First-principles data

BaPb2Zn3O6 (space group C2) / PBE (remark: doubtful: the cell and its end members may not have kept one structure) / BaZnO2–PbZnO2 mixing energy (P3121 endmembers as reference) -6.766 meV/atom